{"formula": "Ba₄ZrO₆", "sg": "R3̄c", "xc": "hybrid DFT (HSE06)", "aa component of the lattice thermal conductivity tensor at 300 K (phonon Boltzmann equation, DFT-HSE06) [W/m·K]": 1.49, "BTE-calculated LTC along the b axis at 300 K using HSE06 [W/m·K]": 1.49, "κ_L along c at 300 K (HSE06, phonon BTE) [W/m·K]": 2.42, "Λ at κ_cum/κ_L = 0.5 (HSE06 phonon BTE, 300 K) [nm]": 6.8, "average isotopically pure lattice thermal conductivity at 300 K (BTE, HSE06) [W/m·K]": 1.80, "fractional four-phonon scattering rate Γ_4/Γ_tot of heat-carrying phonons at 300 K from the HSE06 Boltzmann transport equation (BTE) [%]": 11.8}
{"formula": "Zr₄NiZn", "sg": "P4/mmm", "xc": "DFT (r2SCAN)", "compression modulus [GPa]": 114}
{"formula": "ZrTi2O", "sg": "Cmmm", "xc": "phonons alone in r2SCAN, at 300 K", "electron MFP at 300 K (r²SCAN, incl. SOC correction if any) [nm]": 6.0, "phonon contribution to the electrical resistivity at 300 K [μΩ·cm]": 28.01}
{"formula": "In2AlSb3", "sg": "I-4m2", "xc": "r2SCAN's bands fitted to HSE06's (with spin-orbit coupling)", "HSE06+SOC band gap of the bands used [eV]": 0.70}
{"formula": "Cu₂InAlTe₄", "sg": "I4̄", "xc": "DFT (r2SCAN)", "λ (r2SCAN, 0.05 holes/atom)": 0.13, "r2SCAN ω_ln for hole doping of 0.05 per atom [meV]": 9.1, "anisotropic T_c at a doping of 0.05 holes per atom (r2SCAN) [K]": 0.0, "r2SCAN-calculated critical temperature for superconductivity at a hole doping level of 0.05 per atom [K]": 0.0}
{"formula": "AgScSeS", "sg": "R3m", "xc": "DFT (r2SCAN)", "calculated density [g/cm^3]": 4.90, "formation energy ΔE_cp relative to the most competing phases [meV per atom]": 16, "E_coh per atom [eV atom⁻¹]": 4.45}
{"formula": "AgZn₂InTe₄", "sg": "I4̄", "case": "carriers: holes, per-atom: 0.1", "xc": "DFT (r2SCAN)", "r2SCAN-calculated critical temperature for superconductivity at a hole doping level of 0.1 per atom [K]": 0.0, "anisotropic T_c at a doping of 0.1 holes per atom (r2SCAN) [K]": 0.0, "λ (r2SCAN, 0.1 holes/atom)": 0.29, "r2SCAN ω_ln for hole doping of 0.1 per atom [meV]": 6.5}
{"formula": "AgTe₃", "sg": "Im3̄m", "xc": "DFT (r2SCAN)", "magnetic moment [μB/atom]": 0.0}
{"formula": "CaIn₇", "sg": "Fm3̄m", "xc": "r2SCAN+rVV10", "magnetic moment [μB/atom]": 0.0}
{"formula": "BaSrMgO₃", "sg": "C2/c", "xc": "hybrid DFT (HSE06)", "theoretical lowest direct bandgap [eV]": 5.20, "calculated density [g/cm^3]": 4.99, "formation energy ΔE_cp relative to the most competing phases [meV per atom]": 63}
{"formula": "CdTiO3", "sg": "Pnma", "xc": "Meep, on r2SCAN with the gap of HSE06", "efficiency of one zone of a flat lens at a wavelength of 532 nm [%]": 57.9}
{"formula": "Ba2Mg2Sb3", "sg": "C2/m", "xc": "r2SCAN+rVV10", "magnetic moment [μB/atom]": 0.0}
{"formula": "MnNi₃Ge₂", "sg": "P2₁/m", "case": "double counting: fixed, bands: r2scan, kelvin: 600", "xc": "r2SCAN+DMFT at 600 K with a fixed double counting", "relative change in ρ at one-tenth of the assumed scattering rate [%]": 5, "DMFT power factor in the paramagnetic state at 600 K [μW/(cm K²)]": 0.0, "κ_e(600 K) from paramagnetic DMFT [W/m·K]": 9.9}
{"formula": "CaFe2O4-type BaLa₂O₄", "xc": "hybrid DFT (HSE06)", "theoretical lowest direct bandgap [eV]": 4.66, "calculated density [g/cm^3]": 6.36, "formation energy ΔE_cp relative to the most competing phases [meV per atom]": 3}
{"formula": "BiMg₂O₂(PO₄)", "sg": "Cmcm", "case": "(221) facet", "xc": "DFT (r2SCAN)", "surface energy γ [J m⁻²]": 0.9}
{"formula": "La₂OSeF₂", "sg": "R3̄m", "xc": "G0W0@r2SCAN (with r2SCAN's spin-orbit coupling added)", "theoretical E_g^dir (G0W0+SOC) [eV]": 5.42, "theoretical difference between the direct and fundamental band gaps (G0W0+SOC) [eV]": 1.04}
{"formula": "RhGa₂", "sg": "Fm3̄m", "xc": "DFT (r2SCAN)", "cell volume per atom [Å³ per atom]": 17}
{"formula": "Nb₂Ni₃Se₈(110) surface", "sg": "Pbam", "case": "ISPIN = 1", "xc": "DFT (r2SCAN)", "VBM depth below vacuum [eV]": 5.3}
{"formula": "AgCdCr4Se8", "sg": "F-43m", "xc": "DFT (r2SCAN)", "modulus of rigidity (G) [GPa]": 18, "Young's modulus of elasticity [GPa]": 50}
{"formula": "HfGe2O6", "sg": "C2/c", "xc": "HSE06, with r2SCAN's spin-orbit correction", "theoretical photodiode E_g [eV]": 5.97}
{"formula": "alpha-Al₂O₃", "xc": "Boltzmann equation in r2SCAN", "proportion of κ_L due to wave-like phonon tunnelling at 300 K (Boltzmann equation, r2SCAN) [%]": 1.71, "anisotropy factor κ_lat(max)/κ_lat(min) at T = 300 K from the BTE with the r2SCAN meta-GGA": 1.10, "r2SCAN BTE phonon thermal conductivity κ_ph in the direction of poorest heat conduction at 300 K [W/m·K]": 34.67, "⟨Γ/ω⟩ (phonon BTE, r2SCAN, 300 K) [%]": 0.73, "directionally averaged lattice contribution to the thermal conductivity at 300 K (DFT, r2SCAN) [W/m·K]": 35.8, "experimental value": "thermal conductivity 30 W/(m K) (α, 298 K)"}
{"formula": "CoRuSe4", "sg": "P21/c", "xc": "DFT (r2SCAN)", "cell volume per atom [Å³ per atom]": 17}
{"formula": "SrMg₃GeN₄", "sg": "Cm", "xc": "DFT (r2SCAN)", "modulus of rigidity (G) [GPa]": 70, "Young's modulus of elasticity [GPa]": 175}
{"formula": "Ba4MgSi2N6", "sg": "Fddd", "xc": "DFT (r2SCAN)", "cell volume per atom [Å³ per atom]": 18}